Calculated properties

amorphous InGaZnO4, Zn atom (bonded to 5 O at 2.04 to 2.20 Å), defect-free, quenched sample 5 by r2SCAN (remark: such values missed their lab check; a learned potential made the glass) => quadrupole coupling C_Q of ⁶⁷Zn 11.1 MHz, field-gradient asymmetry η 0.12